Task: estimate the hybrid DFT (HSE06) result for a regular Si atom (as a self-trapping site) near the interface of amorphous SiO2 on amorphous InGaZnO4 (0.4 Å into the amorphous SiO2 from interface 2, at a site bonded to 4 O, Fermi level at the VBM of amorphous InGaZnO4) (remark: one site in one model; not checked against measurements).
Answer: formation energy from the neutral site as built, charge 0 0.00 eV

Task: estimate the hybrid DFT (HSE06) result for Re on Mg's site in MgZn3Se4 (P-43m) (an ordered alloy) (remark: spin-orbit coupling matters here, and is left out; less sure for a partly filled d or f shell; a charge may not be stable; the host's gap may be too narrow).
Answer: E(+2/+3) - E_VBM 0.14 eV and E_CBM - E(+2/+3) 2.49 eV

Task: estimate the DFT-PBEsol result for the band of the antisymmetric deformation of CH3 bonded to N (8 modes per cell) at the reacting site after the step Hf-O-H* + SiH(NMe2)3 → Hf-O-SiH(NMe2)2* + HNMe2 (earlier: HfCl4 binds at O-H and loses Cl as HCl, then H2O replaces the grafted group's Cl with OH, releasing HCl (three times)) on α-cristobalite SiO2(101) with 4.9 single silanols per nm² (1.6 nm² cell) (remark: such values missed their lab check in r2SCAN+rVV10; the product may have lower forms).
Answer: ω_harm (intensity-weighted mean) 1424 cm⁻¹

Task: estimate the PBE0-D3(BJ)//ωB97X-D3(BJ) result for the gas-phase ligand exchange Cu(acac)2 + Si2H6 → CuH(acac) + CH3C(O)CHC(CH3)OSiH2SiH3 (acac: acetylacetonate) (remark: not checked against measurements; the saddle lies below the separated products; a lower saddle may exist).
Answer: activation enthalpy at 298 K relative to the separated reactants on the doublet surface 76.4 kJ mol⁻¹

Task: estimate the harmonic transition-state theory on RPBE//rev-vdW-DF2 result for Cl loss from adsorbed CoCl2 to give CoCl* and Cl* on the Al/Co termination of CoAl(110) in the presence of preadsorbed Co (17.6 atoms nm⁻²) (0.91 nm² cell) (remark: may include the slab's own magnetism; it may split as it lands; the barrier may be too high, as the path starts above the reactants' lowest state).
Answer: log10(kf/s⁻¹) at 200 °C 7.8, log10(kf/s⁻¹) at 300 °C 8.6 and log10(kf/s⁻¹) at 400 °C 9.2

Q: What does r2SCAN+rVV10//rev-vdW-DF2 give for SiH3 on Si/Mo(321) at an Si precoverage of 5.4 atoms/nm² (1.11 nm² cell) (remark: the same calculation in rev-vdW-DF2 missed its lab check on clean surfaces; an adsorbed state may be short-lived)?
A: The energy of formation from SiH4(g) and H2(g) is -2.09 eV and the change in adsorption energy relative to the clean surface (positive = weaker binding) is 0.65 eV.

Task: estimate the RPBE on rescaled r2SCAN geometries result for the Si_Ru-C_i pair in Ru (P63/mmc) (96-site supercell) (remark: not checked against measurements; the interaction reaches far, so further shells and periodic images may matter).
Answer: E_bind for the most energetically favourable geometry found (positive if bound) 0.115 eV

Q: What does r2SCAN+rVV10 give for a t-ZrO2 (101) slab in vacuum (P42/nmc, 6 cation layers) (indexed on a 3.6 × 3.6 × 5.2 Å cell, bare, doped with 1 Ta for Zr and 1 N for O per 45 Å² cell, dopants in the middle layers) (remark: not checked against measurements)?
A: The mean doping-induced bond-vector change in cation layer 1 from the surface, averaged over both faces is 0.04 Å, the mean doping-induced bond-vector change in cation layer 2 from the surface, averaged over both faces is 0.06 Å and the mean doping-induced bond-vector change in cation layer 3 from the surface, averaged over both faces is 0.12 Å.